Computed values

LAK + Boltzmann transport gives hexagonal close-packed Ru(0001) with one H adsorbate per cell (lateral cell area of 101 Å²) (remark: the same calculation in r2SCAN missed its lab check) a 1 − p, with p the Fuchs specularity parameter (0 for specular reflection) of 0.117, an excess resistivity × film thickness per surface, thick-film limit of 0.84 μΩ cm nm, a diffuse scattering cross section per defect of 8.2 Å² and a Δ(ρd) at 1 defect/nm², relative to the clean surface of 0.59 μΩ cm nm.

r²SCAN + Boltzmann transport predicts that fcc Ir(100) dosed at random with Cl to 4.2 atoms/nm² and then annealed (average of 2 samples, 118 Å² surface supercell) (remark: this method missed its lab check) has a 1 − p, with p the Fuchs specularity parameter (0 for specular reflection) of 0.716 and an excess resistivity × film thickness per surface, thick-film limit of 5.31 μΩ cm nm.

r²SCAN + Boltzmann transport gives the (110) surface of fluorite CoSi2 with one N adatom per cell (lateral cell area of 120 Å²) (remark: this method missed its lab check on pure metals; the bare face reconstructs in this cell) a 1 − p, with p the Fuchs specularity parameter (0 for specular reflection) of 0.700, a (ρ_film − ρ0)·t/2 for a thick film with two identical surfaces, averaged over current directions of 12.14 μΩ cm nm, a one surface's contribution to (ρ − ρ0)d in a thick film with current along [1-10] of 12.97 μΩ cm nm, a one surface's contribution to (ρ − ρ0)d in a thick film with current along [001] of 11.31 μΩ cm nm, a diffuse scattering cross section per defect of 48.0 Å² and a Δ(ρd) at 1 defect/nm², relative to the clean surface of 8.32 μΩ cm nm.

PBEsol + Boltzmann transport predicts that Al-terminated CsCl-type NiAl(100) with a flat, clean surface (primitive surface cell) (remark: the same calculation in r2SCAN missed its lab check on pure metals) has a 1 − p, with p the Fuchs specularity parameter (0 for specular reflection) of 0.023, an excess resistivity × film thickness per surface, thick-film limit of 0.27 μΩ cm nm, a complement of the specularity parameter, 1 - p, before structural relaxation (0 for specular scattering) of 0.028 and a (ρ_film − ρ0)·t/2 for a thick film with two identical, totally diffuse surfaces of 11.46 μΩ cm nm.

LAK + Boltzmann transport gives fcc Cu(311) with a flat, clean surface (primitive surface cell) (remark: the same calculation in r2SCAN missed its lab check) a 1 − p, with p the Fuchs specularity parameter (0 for specular reflection) of 0.492, a (ρ_film − ρ0)·t/2 for a thick film with two identical surfaces, averaged over current directions of 5.98 μΩ cm nm, a one surface's contribution to (ρ − ρ0)d in a thick film with current along [01-1] of 4.96 μΩ cm nm, a one surface's contribution to (ρ − ρ0)d in a thick film with current along [2-3-3] of 7.00 μΩ cm nm, a complement of the specularity parameter, 1 - p, before structural relaxation (0 for specular scattering) of 0.515 and a (ρ_film − ρ0)·t/2 for a thick film with two identical, totally diffuse surfaces of 12.15 μΩ cm nm.

r²SCAN + Boltzmann transport gives bcc W(110) roughened by 0.75 monolayer of its own atoms on random lattice sites (mean of 2 samples, 114 Å² surface cell) (remark: this method missed its lab check) a 1 − p, with p the Fuchs specularity parameter (0 for specular reflection) of 0.622, a (ρ_film − ρ0)·t/2 for a thick film with two identical surfaces, averaged over current directions of 9.04 μΩ cm nm, a one surface's contribution to (ρ − ρ0)d in a thick film with current along [001] of 11.54 μΩ cm nm and a one surface's contribution to (ρ − ρ0)d in a thick film with current along [1-10] of 6.55 μΩ cm nm.

LAK + Boltzmann transport predicts that bcc Mo(211) roughened by a compact island of about half a monolayer of its own atoms (lateral cell area of 146 Å²) (remark: the same calculation in r2SCAN missed its lab check) has a 1 − p, with p the Fuchs specularity parameter (0 for specular reflection) of 0.763, a (ρ_film − ρ0)·t/2 for a thick film with two identical surfaces, averaged over current directions of 9.05 μΩ cm nm, a one surface's contribution to (ρ − ρ0)d in a thick film with current along [1-1-1] of 7.94 μΩ cm nm and a one surface's contribution to (ρ − ρ0)d in a thick film with current along [01-1] of 10.16 μΩ cm nm.